Simulation summary

Task: estimate the r2SCAN result for the (110) surface of L12 ScAl3 in Pm-3m (ending in half a plane of Al over ScAl).
Answer: outer atoms move out from slab middle (Al) -0.15 Å

Task: estimate the r2SCAN result for the (001) surface of Cs2(UO2)2(SO4)3 in #113 (terminated by half a plane of Cs, with Cs beneath).
Answer: outer atoms move out from slab middle (Cs) -0.53 Å

Q: What does r2SCAN give for the (10-10) surface of iridium (Ir) in #194 (Ir-terminated, with 2 Ir beneath)?
A: The outer atoms move out from slab middle (Ir) is -0.16 Å.

Task: estimate the r2SCAN result for the (103) surface of LiUN2 in #141 (U-terminated, with N beneath).
Answer: outer atoms move out from slab middle (U) -0.18 Å

Q: What does r2SCAN give for the (011) surface of strontium orthosilicate (Sr2SiO4) in #70 (Sr-terminated, with O beneath)?
A: The outer atoms move out from slab middle (Sr) is -0.29 Å.

Q: What does r²SCAN+rVV10 give for the (001) surface of BaAgAsS3 in #12 (Ba-terminated, with AsS2 beneath)?
A: The outer atoms move out from slab middle (Ba) is -0.39 Å.

Task: estimate the r2SCAN result for the (10-10) surface of Zn4Ta2O9 in #165 (Zn2O2-terminated, with O beneath).
Answer: outer atoms move out from slab middle (O) 0.01 Å and outer atoms move out from slab middle (Zn) -0.26 Å

Task: estimate the r2SCAN result for the (110) surface of CuGaSnS4 in #82 (terminated by half a plane of GaS2, with CuSnS2 beneath).
Answer: outer atoms move out from slab middle (S) -0.14 Å and outer atoms move out from slab middle (Ga) -0.57 Å

Task: estimate the r2SCAN result for the (010) surface of Co3Al2Si3 in #2 (Si-terminated, with Al beneath).
Answer: outer atoms move out from slab middle (Si) -0.13 Å

Task: estimate the r2SCAN result for the (110) surface of γ′-Fe3NiN (terminated by half a plane of Fe, with FeNiN beneath).
Answer: outer atoms move out from slab middle (Fe) -0.52 Å

Task: estimate the r2SCAN result for the (010) surface of rubidium ozonide (RbO3) in #14 (O-terminated, with O and Rb2O2 beneath).
Answer: outer atoms move out from slab middle (O) -0.04 Å

Q: What does r2SCAN give for the (010) surface of Ca2ZrSi4O12 in P21/m (ending in half a plane of CaO2 over Si2O)?
A: The outer atoms move out from slab middle (Ca) is -0.09 Å and the outer atoms move out from slab middle (O) is 0.02 Å.

Task: estimate the r2SCAN result for the (10-10) surface of EuAuAs in #194 (AuAs-terminated, with 2 Eu beneath).
Answer: outer atoms move out from slab middle (Au) 0.01 Å and outer atoms move out from slab middle (As) -0.17 Å

Task: estimate the r²SCAN+rVV10 result for the (10-11) surface of calcium arsenide (Ca3As2) in #164 (Ca-terminated, with As beneath).
Answer: outer atoms move out from slab middle (Ca) -0.06 Å

Task: estimate the r2SCAN result for the (100) surface of La5Ni2Al3 in #63 (La-terminated, with Al beneath).
Answer: outer atoms move out from slab middle (La) -0.10 Å

Q: What does r2SCAN give for the (001) surface of Co5Ni2 in #12 (Co-terminated, with Ni, Co, Co and Co beneath)?
A: The outer atoms move out from slab middle (Co) is -0.15 Å.

Q: What does r²SCAN+rVV10 give for the (101) surface of Sc4GeTe4 in #12 (Sc4GeTe4-terminated, with Sc4GeTe4 beneath)?
A: The outer atoms move out from slab middle (Ge) is -0.01 Å.

Task: estimate the r2SCAN result for the (10-10) surface of Zn2InGaO5 in #194 (Zn2O3-terminated, with In2Ga2O4 beneath).
Answer: outer atoms move out from slab middle (Zn) -0.33 Å and outer atoms move out from slab middle (O) -0.05 Å

Task: estimate the r2SCAN result for the (0001) surface of rhombohedral BaBiO3 in R-3 (ending in half a plane of Bi over BaO3).
Answer: outer atoms move out from slab middle (Bi) -0.12 Å

Task: estimate the r2SCAN result for the (130) surface of Sc3CuS in #63 (ScCu-terminated, with 2 Sc beneath).
Answer: outer atoms move out from slab middle (Sc) -0.27 Å and outer atoms move out from slab middle (Cu) -0.25 Å

Q: What does r2SCAN give for the (01-12) surface of holmium oxyfluoride (HoOF) in #166 (OF-terminated, with Ho beneath)?
A: The outer atoms move out from slab middle (F) is 0.12 Å and the outer atoms move out from slab middle (O) is -0.08 Å.

Q: What does r2SCAN give for the (10-12) surface of vanadium monosulfide (VS) in #194 (S-terminated, with 2 V beneath)?
A: The outer atoms move out from slab middle (S) is 0.00 Å.

Task: estimate the r2SCAN result for the (0001) surface of LaGaN in #166 (N-terminated, with La beneath).
Answer: outer atoms move out from slab middle (N) -0.04 Å

Task: estimate the r2SCAN result for the (22-1) surface of beta-OsP4 in P-1 (ending in 2 P over Os3P8).
Answer: outer atoms move out from slab middle (P) 0.05 Å